Simulation summary

orthorhombic Lu₆CoV₅O₂₄ (space group Imm2) | r²SCAN+U | ΔHf -2.90 eV atom⁻¹
antiperovskite ZnMn₃N (space group Pm-3m) | r2SCAN meta-GGA | ΔHf -0.38 eV atom⁻¹
Ti4Ir2N3 (space group R-3m) | r2SCAN meta-GGA | ΔHf -1.40 eV atom⁻¹
cubic Ir₃Ce₄ (space group I-43d) | r2SCAN meta-GGA | ΔHf -0.77 eV atom⁻¹
La3Mg2Ag4As6 (space group P31m) | r2SCAN meta-GGA | ΔHf -0.91 eV atom⁻¹
orthorhombic Au₂TmEr (space group Amm2) | r2SCAN meta-GGA | ΔHf -1.00 eV atom⁻¹
monoclinic OsIr₅Ni₁₀Te₃₂ (space group C2/m) | r2SCAN meta-GGA | ΔHf -0.24 eV atom⁻¹
tetragonal Al₅Ru₄Ni (space group P4/m) | r2SCAN meta-GGA | ΔHf -0.75 eV atom⁻¹
hexagonal OsZn₆Mg₄₇N₃₆ (space group P-6) | r2SCAN meta-GGA | ΔHf -0.75 eV atom⁻¹
cubic TiGe₂₃N₃₂ (space group P-43m) | r²SCANh | ΔHf -0.11 eV atom⁻¹
monoclinic Pt₅HgBa₁₂O₁₈ (space group C2/m), spin polarization neglected | HSE06 hybrid DFT | ΔHf -2.01 eV atom⁻¹
orthorhombic Al₂FeTb (space group Cmcm) | r2SCAN meta-GGA | ΔHf -0.33 eV atom⁻¹